r2SCAN predicts that Mn2TiO6 (Pnnm) has a rigidity modulus of 126 GPa and an elastic modulus of 324 GPa. r2SCAN gives monoclinic Cl2La2O7Ta2 (C2/m) a rigidity modulus of 59 GPa and an elastic modulus of 155 GPa. r2SCAN+rVV10 predicts that orthorhombic C4ReTh3 (Pmmm) has a rigidity modulus of 95 GPa and an elastic modulus of 242 GPa. r2SCAN+rVV10 predicts that tetragonal Ga10Rb3Sb7 (I41md) has a rigidity modulus of 29 GPa and an elastic modulus of 73 GPa.